Calculated properties

PET-OMat-S (machine-learned potential) gives AlB2-type MgB₂ (-2.4% biaxial strain parallel to (112̄0)) (remark: without LO-TO splitting) a maximum zone-center phonon frequency (no LO-TO splitting) of 711 1/cm. LDA predicts that half-Heusler MgPtSb has a V/N of 20 Å^3/atom.